Calculated properties

## Mg2ZnGa9 in P4/mmm, Cd substituting for Ga (site 3 of 4), 1 in 18
r2SCAN results
D(E) averaged from about 0.4 eV below to about 0.4 eV above EF: 0.325 states/eV per atom

## Sc2ZrCoCu2Al3(010) surface in No. 38, 17.0 Å thick film
LDA results
D(E) averaged from about 0.2 eV below to about 0.2 eV above EF: 0.936 states/eV per atom

## WRh3 in No. 194, silver replacing tungsten, 1 of 6 replaced
PBEsol results
D(E) averaged from about 0.4 eV below to about 0.4 eV above EF: 0.820 states/eV per atom

## wolframite-type ScTaO4 in P2/c, Se substituting for Ta, 1 in 4
DD-r2SCANH results
calculated largest Eg near the Fermi energy: 2.449 eV
calculated HOMO-LUMO gap: 2.101 eV
net μ_spin per cell: 1 Bohr magnetons
largest atomic spin magnetic moment: 0.165 Bohr magnetons